{"formula": "MgTi3Co4", "sg": "R-3m", "case": "(11-20) surface", "xc": "DFT (r2SCAN)", "surface energy [J/m²]": 2.25}
{"formula": "Cu3AsS4", "sg": "P-43m", "xc": "DFT (r2SCAN)", "resistivity at 300 K of a square wire 8 nm wide in r2SCAN, with any correction for spin-orbit coupling [μΩ cm]": 123.7, "Drude lifetime of the electrons at 300 K in r2SCAN, with any correction for spin-orbit coupling [fs]": 15.0, "phonon-limited resistivity at 77 K by Ziman's formula in r2SCAN, with any correction for spin-orbit coupling [μΩ cm]": 10.38, "plasma energy in r2SCAN, with any correction for spin-orbit coupling [eV]": 2.13, "rise of the phonon-limited resistivity with temperature at 300 K in r2SCAN, with any correction for spin-orbit coupling [% per K]": 0.372, "ratio of the highest to the lowest resistivity by direction in r2SCAN, with any correction for spin-orbit coupling": 1.00}